Simulation summary

At the DD-PBE0 level, nitrogen incorporated in place of oxygen in an amorphous InGaZnO₄ network quenched at 270 kelvin per picosecond (host O site with Ga/Zn/Zn/In neighbours originally at 1.87/2.03/2.05/2.26 Å) (remark: a learned potential made the glass; not checked against measurements, and a related check on crystals missed; one site in one model) shows a transition level below conduction band (+1/-1) of 1.54 eV and a transition level above valence band (+1/-1) of 1.96 eV.
At the ωB97M-V//r2SCAN+rVV10 with a CCSD(T) cluster correction level, the ligand transfer F* + SiCl3(CH3) → Cl* + SiFCl2(CH3), which hands Cl to a top Si atom (originally bonded to 3 O and 1 F) on α-cristobalite SiO₂(101) with an F coverage of 4.9 nm⁻² (1.63 nm² slab cell) (remark: not checked against measurements) shows an adsorption energy before reaction (negative if bound) of -0.39 eV, a reaction energy (from the separated reactants to the separated products) of 0.03 eV, a reaction energy (from the separated reactants to the adsorbed products, before desorption) of -0.27 eV and a desorption energy of the gaseous product of 0.30 eV.
At the ωB97M-V/SMD//B3LYP-D4 with no outer waters level, the neutral complex [WO(C₆H₄O₂)(OH)₂(H₂O)] in water (distorted octahedral, singlet, ligand bound by 2 phenolic O; ligand, in any protonation state: catecholate) shows an intrinsic atomic orbital charge on W of 2.12 e, an intrinsic atomic orbital charge on the catecholate ligand of -0.96 e, a mean intrinsic atomic orbital charge per hydroxide ligand of -0.34 e, an intrinsic atomic orbital charge on the oxo ligand of -0.62 e, an intrinsic atomic orbital charge on the water ligand of 0.13 e and an intrinsic atomic orbital charge on the most positive H of 0.436 e.
At the r2SCAN+rVV10 level, MoCl5 adsorbed on a full inhibitor layer of acetic acid (bound by AcOH + OH* → C2H3O2* + H2O; 4.5 per nm²) on hydroxylated monoclinic ZrO₂(1̄11) with 4.5 bridging OH nm⁻² (in-plane cell area 1.33 nm²) (remark: not checked against measurements) shows a molecular adsorption energy (negative if bound) of -0.70 eV.
According to TASK on r2SCAN+rVV10 geometries, a (001)-oriented SrRuO₃/P4mm-BaTiO₃/SrRuO₃ heterostructure with SrO-terminated electrodes under short-circuit boundary conditions (9 cation planes thick, ending in TiO2, cubic perovskite SrRuO3 strained to fit the film, abrupt single-domain model, polarity named as it started) (remark: not checked against measurements; the film is so thin that its interfaces distort its middle; the film lost most of its polarization as it relaxed) has an out-of-plane electric field in the film (negative if it opposes the polarization) of -0.6 MV/cm.
At the transition-state theory on RPBE with r2SCAN+rVV10's prefactor level, one Ru adatom at the A step of Cu(111), the step with a square microfacet (remark: the same calculation in r2SCAN+rVV10 missed its lab check on barriers; the adatom is metastable, as it's lower once it enters or rearranges the surface) shows a rate per path of descending the step by a hop (25 °C) of 0.055 s⁻¹, a rate per path of descending the step by a hop (100 °C) of 30 s⁻¹, a rate per path of descending the step by a hop (250 °C) of 39000 s⁻¹ and a rate per path of descending the step by a hop (400 °C) of 2.1e+06 s⁻¹.
According to optB88-vdW on rev-vdW-DF2 geometries, an ordered monolayer of the thiol C11H24S (R-SH → RS* + H*, R = undecyl, H* on a surface anion) on pristine m-HfO₂(1̄11) (4.58 molecules/nm², 2 per cell) (remark: not checked against measurements; protons moved, so the layer isn't quite the equation's product) has a reaction energy per molecule (from the uncoated surface and the gas, negative if favourable) of -2.43 eV.
According to PBEsol ΔSCF on r2SCAN+rVV10 geometries, a surface Mo atom (bonded to 10 Mo, and to Xe of the adsorbate; level with the adsorbate-free surface's top heavy atom) beside reacted XeF2 (split into Xe (on Mo) and 2 × F (on Mo)) on bare Mo(110) (coverage 0.89 per nm²) (remark: its lab check passed, but had no case like this; other products may be lower) has a core-level Mo 3d5/2 binding energy (from the Fermi level, calibrated to one measured line) of 227.63 eV and a core-level Mo 3d5/2 binding-energy shift (relative to the substrate's own line) of -0.27 eV.
At the GGA-PBEsol level, a single Cu adatom on one layer of pseudomorphic Ir on Ru(0001) (remark: not checked against measurements; the added element's arrangement is assumed) shows a hopping diffusion barrier in the easiest direction of 0.136 eV.
At the r2SCAN on r2SCAN+rVV10 geometries level, a C atom (in C2H5Zn; bonded to 2 H, C and Zn) of the adsorbed product of the step O-H* + ZnEt2 → O-ZnEt* + C2H6 on OH-terminated anatase TiO₂(001) (4.7 terminal OH nm⁻²) (surface coverage 0.78 nm⁻²) (remark: the real surface's full reconstruction is left out; the product may have lower forms) shows a Bader charge of C (ground state) of -0.28 e, a Bader charge of C (with the core hole, counting its charge) of -1.12 e and an adsorbate's gain of Bader electrons with the core hole (which overstates the charge transfer) of 0.16.
According to ωB97X-D3(BJ), gaseous Si(NH2) (name: amidosilicon) has a Hirshfeld charge on the Si atom of 0.06 e, a Hirshfeld charge on the amido ligand of -0.06 e, a Hirshfeld spin population on the Si atom of 0.91 and a Hirshfeld spin population on the amido ligand of 0.09.
According to HSE06 on r2SCAN+rVV10 geometries, AbC AcB-stacked antiparallel bilayer SnSe₂ (out-of-plane pressure of 8 GPa, stacking labeled bottom to top, anions in uppercase) (remark: not checked against measurements) has a mean electrostatic potential at the upper layer's atoms minus the lower's of 81.7 mV.
According to HSE06 ΔSCF on r2SCAN+rVV10 geometries, a C atom (in C4H9O; bonded to 3 H and C) of reacted butanal (turned into C4H9O (with H from the slab, on Si)) on silicon (100) surface in the 2×1 reconstruction with one hydrogen atom bonded to each dimer atom (surface coverage 0.85 nm⁻²) (remark: other products may be lower) has a core-level C 1s binding energy (from the vacuum level of the adsorbate-free surface, calibrated to one measured line) of 289.46 eV.
At the rev-vdW-DF2 level, Cl-precovered Rh(111) (7.0 Cl per nm²) with adsorbed HCl (slab cell with a surface area of 1.01 nm²) (remark: this method missed its lab check on clean surfaces) shows an adsorption energy (negative if bound) of -0.23 eV.
According to optB88-vdW//rev-vdW-DF2, the reaction Hhfac* → hfac* + H* on Ir(211) (Hhfac: hexafluoroacetylacetone (enol), hfac: hexafluoroacetylacetonate) (remark: not checked against measurements) has a reaction energy (each species adsorbed separately) of -0.39 eV.
At the LAK on r2SCAN geometries level, a Zn atom (bonded to 4 O; 3.80 Å from the defect) at an O vacancy (charge 0; the missing O was bonded to 1 In, 1 Ga and 2 Zn; nearest metals Ga at 1.7 Å, In at 1.8 Å, Zn at 1.9 Å, Zn at 2.8 Å and Zn at 2.9 Å) in amorphous In-Ga-Zn oxide (In:Ga:Zn = 5:1:6) (remark: such values missed their lab check; a learned potential made the glass) shows a quadrupole coupling C_Q of ⁶⁷Zn of 22.5 MHz.
According to ωB97M-V//ωB97X-D3(BJ), the gas-phase dissociation SiBr(OMe)3⁻ → SiBr(OMe)2⁻ + OCH3 (remark: not checked against measurements; the ion is at best metastable) has a dissociation energy at 0 K of 2.38 eV.
At the GGA-PBEsol level, the band of the umbrella of CH3 bonded to Si (3 modes per cell) at the reacting site after the step Si-H* + SiMe3(NMe2) → Si-SiMe3* + HNMe2 on 4H-SiC(0001) slab with one H adsorbed on every first-layer Si atom (1.0 nm² per periodic cell) (remark: not checked against measurements; the product may have lower forms) shows an infrared intensity (per cell, field normal to the surface) of 8.5 km/mol.
According to B2GP-PLYP-D3(BJ)//ωB97X-D3(BJ), gaseous CoCp(NH3) (name: ammine(cyclopentadienyl)cobalt) (remark: not checked against measurements; a structure keeps a stray imaginary mode; the ion is at best metastable; a dipole-bound anion wouldn't show in this basis) has an adiabatic electron affinity (the anion is in loosely held pieces) of -0.52 eV.
According to r2SCAN+rVV10, PH₃ on β-Si₃N₄(0001) (6.0 F/nm², 6.0 NH/nm²) (associative (non-dissociative) adsorption at 0.67 nm⁻²) has a shortest nonbonded distance from adsorbate P to surface H of 2.83 Å and a largest change in P-H bond length on adsorption of -0.002 Å.
According to r2SCAN+rVV10, the reaction Si-C + HF → Si-F + H-C of one molecule with one Si-C bond in non-crystalline SiCN hydrogenated to 21 at.% H (cell formula Si₄₆N₃₂C₂₆H₂₈) (at one 2.03 Å bond picked for a low transition state, with the attacked Si bonded to 2 N and 2 C, and the leaving C to 4 Si at angles of 112°, 121° and 131° to the bond, with the molecule beside it, before it reacts) (remark: the glass is a bond-switching model) has a distance from the attacked Si to the leaving C of 2.08 Å, a distance from the attacked Si to the molecule's F of 2.80 Å, a distance from the molecule's F to the transferred H of 0.97 Å and a distance from the leaving C to the transferred H of 1.85 Å.
At the GGA-PBEsol level, Lu₃BC₃ (Cmcm, No. 63) (r2SCAN-relaxed structure, a < b < c) shows a ballistic conductance per area (across the (111) plane) of 0.180 ×10¹⁵ S/m².
At the PBE0-D3(BJ)//ωB97X-D3(BJ) level, gaseous Al(vinyl)2 (name: divinylaluminium) (remark: not checked against measurements) shows a vertical ionization energy of 7.22 eV, an adiabatic ionization energy of 6.32 eV, a vertical electron affinity of 0.62 eV, an adiabatic electron affinity of 1.02 eV and an anion vertical detachment energy of 1.33 eV.
According to HSE06 on r2SCAN geometries, an Ni atom inserted into amorphous SiO₂ (total charge -1, E_F halfway between the band edges, sample mean over cells with the metal at each cell's lowest-energy site) (remark: not checked against measurements; a learned potential made the glass) has a solution energy (against a free Ni atom) of 0.95 eV.
At the r2SCAN+SOC + Boltzmann transport with a constant mean free path level, ZrP₂ (zirconium diphosphide) (Pnma, No. 62) (r2SCAN-relaxed structure, b < a < c) (remark: the same calculation in r2SCAN missed its lab check; the mean Hall coefficient's sign depends on the scattering that is assumed; so anisotropic that a polycrystal's value can lie far from the mean) shows an ordinary weak-field Hall coefficient at 295 K (negative if electron-like) (field along a) of 21.7 ×10⁻¹⁰ m³/C, an ordinary weak-field Hall coefficient at 295 K (negative if electron-like) (field along b) of -42.9 ×10⁻¹⁰ m³/C, an ordinary weak-field Hall coefficient at 295 K (negative if electron-like) (field along c) of -1.25 ×10⁻¹⁰ m³/C and an ordinary weak-field Hall coefficient at 295 K (negative if electron-like) (averaged over directions) of -7.48 ×10⁻¹⁰ m³/C.
According to HSE06 ΔSCF on r2SCAN geometries, a defect pair of an interstitial H atom and substitutional B on the Ga site (Hᵢ–B_Ga) in GaAs (gallium monoarsenide) (charge -1, atom: As with 1 B at 2.13 Å and 3 Ga at 2.45 to 2.48 Å, 2.1 Å from the defect) (remark: such values missed their lab check; one k-point can split like atoms by about 0.3 eV) has a core-level As 3d binding-energy shift (relative to the perfect crystal) of -0.15 eV.
According to r2SCAN+SOC + Boltzmann transport with a constant relaxation time, rock-salt lutetium monosulfide (r²SCAN geometry) (remark: the same calculation in r2SCAN missed its lab check on Hall coefficients for a constant mean free path) has an ordinary weak-field Hall coefficient at 295 K (negative if electron-like) of -1.95 ×10⁻¹⁰ m³/C.
According to PBEsol ΔSCF on HSE06 geometries, an O atom (bonded to 1 Si at 1.58 Å and 1 In at 1.98 Å with an angle of 153°; 2.7 Å from the defect's centre; 1.2 Å into the amorphous SiO2 from the interface) at an O vacancy (charge 0; 1.3 Å into the amorphous InGaZnO4 from the interface) in a stack of amorphous InGaZnO₄ with an amorphous SiO₂ overlayer (remark: atoms' shifts narrowly missed their lab check; one small model of the interface; includes a wider rearrangement of the stack) has a core-level O 1s binding-energy shift (relative to the same atom without the defect) of 0.30 eV, an initial-state part of the O 1s shift (relative to the same atom without the defect) of 0.38 eV and a final-state (screening) part of the O 1s shift (relative to the same atom without the defect) of -0.08 eV.
At the r2SCAN-D4//PBE0-D3(BJ) level, the gas-phase reaction CoI2 → CoI + I (remark: not checked against measurements; spin-orbit coupling is treated only roughly) shows a reaction enthalpy at 298 K of 294.9 kJ/mol.
According to r2SCAN+SOC, CaPtAs (I4₁md, No. 109) (r²SCAN geometry) has a ballistic conductance per area (across the (001) plane) of 0.169 ×10¹⁵ S/m², a ballistic conductance per area (across the (100) plane) of 0.320 ×10¹⁵ S/m², a ballistic conductance per area (across the (110) plane) of 0.365 ×10¹⁵ S/m², a ballistic conductance per area (across the (101) plane) of 0.320 ×10¹⁵ S/m² and a ballistic conductance per area (across the (111) plane) of 0.365 ×10¹⁵ S/m².
At the a collision-limit estimate on PBE0-D3(BJ) level, the gas-phase reaction SnH3(NHMe) → SnH3 + NHMe (remark: not checked against measurements) shows a log10 of an upper bound on the high-pressure rate constant in s⁻¹ (200 °C) of -10.9, a log10 of an upper bound on the high-pressure rate constant in s⁻¹ (300 °C) of -5.9 and a log10 of an upper bound on the high-pressure rate constant in s⁻¹ (400 °C) of -2.4.
At the rev-vdW-DF2 level, an atomic nitrogen overlayer on the silicon-terminated (021) face of C49-TiSi₂ (unit cell with a < c < b) (slab cell with a surface area of 1.36 nm²) shows a work function (0.7 per nm²) of 4.86 eV, a mean Bader charge per adsorbate (0.7 per nm²) of -2.10 e, a work function (2.2 per nm²) of 4.69 eV, a mean Bader charge per adsorbate (2.2 per nm²) of -2.11 e, a work function (3.7 per nm²) of 4.58 eV and a mean Bader charge per adsorbate (3.7 per nm²) of -2.11 e.